DFT results

According to RPBE, tungsten substituting for copper at the coincidence interface between Al-terminated θ-CuAl2(001) and O-terminated α-quartz SiO2(0001) (1.08 nm² of interface per solute atom, surface cell ratio 3:5, relative rotation 15°, residual SiO2 strain 3.5% / -0.4%) (remark: not checked against measurements; an idealized interface, with no sites tried inside the SiO2; the partner has distorted) has a lowest segregation energy, referenced to a substitutional site in bulk CuAl2 (negative values favour segregation) of -0.98 eV.